gas-phase oxygen transfer WCp2 + N2O → WOCp2 + N2 / transition-state theory with Eckart tunneling on ωB97M-V//ωB97X-D3(BJ) (remark: this method missed its lab check on rates; spin-contaminated; needs a change of spin, so may be far slower; strong spin-orbit coupling is left out; a far lower saddle may exist) / log₁₀ k∞ at 100 °C (singlet PES, k∞ in cm³ molec⁻¹ s⁻¹): -20.8 / log₁₀ k∞ at 200 °C (singlet PES, k∞ in cm³ molec⁻¹ s⁻¹): -19.3 / log₁₀ k∞ at 300 °C (singlet PES, k∞ in cm³ molec⁻¹ s⁻¹): -18.3 / log₁₀ k∞ at 400 °C (singlet PES, k∞ in cm³ molec⁻¹ s⁻¹): -17.5
gas-phase addition of H2S to MoOCl4 to form Mo(OH)(SH)Cl4 / transition-state theory with Eckart tunneling on r2SCAN-D4//ωB97X-D3(BJ) (remark: not checked against measurements; may be far slower at low pressure) / log10 k_HPL at 100 °C (k in cm³/molecule/s): -28.2 / log10 k_HPL at 200 °C (k in cm³/molecule/s): -25.1 / log10 k_HPL at 300 °C (k in cm³/molecule/s): -23.1 / log10 k_HPL at 400 °C (k in cm³/molecule/s): -21.6
gas-phase reaction Ru(EtCp)(dmpd) + Si(NH2)4 → Ru(EtCp)(NH2) + Si(NH2)3(CH(C(CH2)(CH3))2), second reactant: a molecular model of an amino group; surface modeled: silicon nitride; dmpd: 2,4-dimethylpentadienyl / transition-state theory with Eckart tunneling on r2SCAN-D4//ωB97X-D3(BJ) (remark: not checked against measurements; another of the model's groups binds in the highest saddle, which may lie too low) / log10 k_HPL at 100 °C (k in cm³/molecule/s): -48.4 / log10 k_HPL at 200 °C (k in cm³/molecule/s): -41.3 / log10 k_HPL at 300 °C (k in cm³/molecule/s): -37.0 / log10 k_HPL at 400 °C (k in cm³/molecule/s): -34.0
CpRh(C4H6) + HI gas-phase protolysis to Rh(CH2CHCHCH2)I + CpH / transition-state theory with Eckart tunneling on r2SCAN-D4//ωB97X-D3(BJ) (remark: the same calculation in ωB97M-V missed its lab check on rates) / log10 k_HPL at 100 °C (k in cm³/molecule/s): -20.9 / log10 k_HPL at 200 °C (k in cm³/molecule/s): -19.4 / log10 k_HPL at 300 °C (k in cm³/molecule/s): -18.5 / log10 k_HPL at 400 °C (k in cm³/molecule/s): -17.8
gas-phase abstraction Cu(P(CH3)3)Cp + Cl → Cu(P(CH2)(CH3)2)Cp + HCl / transition-state theory with Eckart tunneling on r2SCAN-D4//ωB97X-D3(BJ) (remark: not checked against measurements; overstated, as the saddle lies below the reactants; the pair may be trapped as a complex) / log10 k_HPL at 100 °C (k in cm³/molecule/s): -9.4 / log10 k_HPL at 200 °C (k in cm³/molecule/s): -9.3 / log10 k_HPL at 300 °C (k in cm³/molecule/s): -9.3 / log10 k_HPL at 400 °C (k in cm³/molecule/s): -9.3
gas-phase ligand exchange SiH3N(CH3)2 + CH3SH → SiH2(N(CH3)2)(SCH3) + H2 / transition-state theory with Eckart tunneling on r2SCAN-D4//ωB97X-D3(BJ) (remark: the same calculation in ωB97M-V missed its lab check on rates) / log10 k_HPL at 100 °C (k in cm³/molecule/s): -33.2 / log10 k_HPL at 200 °C (k in cm³/molecule/s): -29.4 / log10 k_HPL at 300 °C (k in cm³/molecule/s): -26.8 / log10 k_HPL at 400 °C (k in cm³/molecule/s): -25.0
reaction of WOCl4 with HBr to form WOBrCl3 and HCl in the gas phase / transition-state theory with Eckart tunneling on CCSD(T)//ωB97X-D3(BJ) (remark: the same calculation in ωB97M-V missed its lab check on rates; its basis overbinds saddles with such heavy atoms, so the barrier is probably too low) / log10 k_HPL at 100 °C (k in cm³/molecule/s): -18.9 / log10 k_HPL at 200 °C (k in cm³/molecule/s): -17.7 / log10 k_HPL at 300 °C (k in cm³/molecule/s): -16.9 / log10 k_HPL at 400 °C (k in cm³/molecule/s): -16.3
the gas-phase protolysis Ni(CH2CHCH2)Cp + PH3 → Ni(CH2CHCH2)(PH2) + CpH / transition-state theory with Eckart tunneling on PW6B95-D3(BJ)//ωB97X-D3(BJ) (remark: the same calculation in ωB97M-V missed its lab check on rates) / log10 k_HPL at 100 °C (k in cm³/molecule/s): -27.8 / log10 k_HPL at 200 °C (k in cm³/molecule/s): -24.8 / log10 k_HPL at 300 °C (k in cm³/molecule/s): -22.8 / log10 k_HPL at 400 °C (k in cm³/molecule/s): -21.4